Computed values

r²SCAN run on tetragonal Bi2CNi4 (I4/mmm, tetragonal) finished: nearest neighbours (Ni–C) = 1.81 Å, nearest neighbours (Ni–Bi) = 2.77 Å
r²SCAN run on orthorhombic La2NiPdZn4 (Amm2, orthorhombic) finished: nearest neighbours (Ni–Zn) = 2.53 Å, nearest neighbours (La–Ni) = 2.66 Å, nearest neighbours (Pd–Zn) = 2.66 Å, nearest neighbours (La–Pd) = 2.75 Å
r²SCAN run on orthorhombic Br2Ca3O4Te (Amm2, orthorhombic) finished: nearest neighbours (Te–O) = 1.98 Å, nearest neighbours (Ca–O) = 2.28 Å, nearest neighbours (Ca–Br) = 3.22 Å
r²SCAN run on Sr2BiCmO6 (P21/c) finished: nearest neighbours (Bi–O) = 2.12 Å, nearest neighbours (Cm–O) = 2.30 Å, nearest neighbours (Sr–O) = 2.51 Å
r²SCAN run on orthorhombic Nb6PtTa (Amm2, orthorhombic) finished: nearest neighbours (Nb–Nb) = 2.77 Å, nearest neighbours (Ta–Nb) = 2.79 Å, nearest neighbours (Ta–Pt) = 2.82 Å
r²SCAN run on cubic AgBiPdPt (F-43m, cubic) finished: nearest neighbours (Pd–Ag) = 2.88 Å, nearest neighbours (Pd–Bi) = 2.88 Å, nearest neighbours (Pt–Ag) = 2.88 Å
r²SCAN run on monoclinic copper silver selenide (Cm, monoclinic) finished: nearest neighbours (Cu–Se) = 2.28 Å, nearest neighbours (Ag–Se) = 2.58 Å
r²SCAN+rVV10 run on monoclinic C17H16ClCuN3O2 (P2_1, monoclinic) finished: nearest neighbours (N–H) = 1.02 Å, nearest neighbours (H–C) = 1.08 Å, nearest neighbours (C–O) = 1.23 Å, nearest neighbours (N–C) = 1.34 Å, nearest neighbours (C–C) = 1.37 Å, nearest neighbours (Cu–O) = 1.94 Å
r²SCAN+rVV10 run on monoclinic Ba3CaCl2P2 (Cm, monoclinic) finished: nearest neighbours (Ca–P) = 2.89 Å, nearest neighbours (Ba–P) = 3.10 Å, nearest neighbours (Ba–Cl) = 3.26 Å, nearest neighbours (Ca–Cl) = 3.26 Å
r²SCAN run on rhombohedral CrFe11Si4 (R-3m, rhombohedral) finished: nearest neighbours (Cr–Fe) = 2.38 Å, nearest neighbours (Fe–Si) = 2.38 Å, nearest neighbours (Fe–Fe) = 2.42 Å
r²SCAN+rVV10 run on CsRb2Au3P2 (R-3m) finished: nearest neighbours (Au–P) = 2.40 Å, nearest neighbours (Rb–P) = 3.39 Å, nearest neighbours (Cs–Au) = 3.82 Å
r²SCAN run on Ru2Ge3 (P-4c2) finished: nearest neighbours (Ru–Ge) = 2.39 Å
r²SCAN+U run on cubic Cu5FeO8 (F-43m, cubic) finished: nearest neighbours (Fe–O) = 1.89 Å, nearest neighbours (Cu–O) = 1.95 Å
r²SCAN run on tetragonal Gd3N11Si6 (P4bm, tetragonal) finished: nearest neighbours (Si–N) = 1.68 Å, nearest neighbours (Gd–N) = 2.38 Å
r²SCAN run on orthorhombic CrFe5Pt6 (Cmmm, orthorhombic) finished: nearest neighbours (Fe–Pt) = 2.68 Å, nearest neighbours (Cr–Pt) = 2.69 Å
r²SCAN+U+rVV10 run on monoclinic Cl6H2V (C2, monoclinic) finished: nearest neighbours (H–Cl) = 1.31 Å, nearest neighbours (V–Cl) = 2.14 Å